DFT (r2SCAN) run on Si adatom on the MnP-type PdSi(001) surface with Si termination, unreconstructed surface, lowest-energy termination (remark: not checked against measurements; its lowest form is Si vacancy plus 2 × Si adatom; a lower path may exist; a lower form of the defect may exist; may depend on the cell's size; this ideal face wouldn't be stable in equilibrium) finished: unstable-mode frequency at the saddle point, across [010] (magnitude) = 2.5 THz